With harmonic transition-state theory on optB88-vdW//rev-vdW-DF2, we obtain for the surface reaction CoH(ads) + H(ads) → Co(ads) + H2(ads) on Co/Si-terminated CoSi(100) (remark: the same calculation in rev-vdW-DF2 missed its lab check on barriers; no saddle was found on the path) a log10 of the forward rate constant in s⁻¹ (200 °C, per site at unit coverages) of 9.2, a log10 of the forward rate constant in s⁻¹ (300 °C, per site at unit coverages) of 10.1, a log10 of the forward rate constant in s⁻¹ (400 °C, per site at unit coverages) of 10.7 and a log10 of the backward rate constant in s⁻¹ (300 °C, per site at unit coverages) of 11.9.
With transition-state theory on optB88-vdW//r²SCAN+rVV10, we obtain for the reaction O-H* + Hf(NMe2)4 → O-Hf(NMe2)3* + HNMe2 (Hf(NMe2)4 = tetrakis(dimethylamido)hafnium) at a full inhibitor layer of pyrrole (bound by pyrrole + OH* → C4H4N* + H2O; 3.3 per nm²), less one molecule per cell, on a-HfO2 (6.7 OH/nm²) (surface cell area 1.19 nm², p = 10 Pa) (remark: not checked against measurements; from a constrained structure, not a true saddle; one patch of a glass that a learned potential made; the top may be a constrained point on the way into the layer; with estimated vibrations) a Arrhenius activation energy of the reaction from the adsorbed state (250 °C) of 0.33 eV, a log10 of the rate constant of the reaction from the adsorbed state in s⁻¹ (250 °C) of 4.3, a log10 of the reverse rate constant in s⁻¹ (250 °C) of -0.5 and a log10 of the reaction probability per collision (250 °C) of -2.3.
Calculations on CaNi2P2 (I4/mmm) (r2SCAN structure) with PBEsol yield a product ρλ of resistivity and mean free path (constant mean free path, along a) of 13.8 ×10⁻¹⁶ Ω m², a product ρλ of resistivity and mean free path (constant mean free path, along c) of 9.96 ×10⁻¹⁶ Ω m² and a product ρλ of resistivity and mean free path (constant mean free path, from the conductivity's mean over directions) of 12.2 ×10⁻¹⁶ Ω m².
With ωB97M-V//r²SCAN+rVV10, we obtain for TaCl5 adsorbed on hydroxylated α-Al2O3(0001), with 15.3 bridging OH per nm² (coverage 0.73 per nm², intact) (remark: not checked against measurements; a bond of the surface opens) an adsorption energy (negative if bound) of -1.45 eV.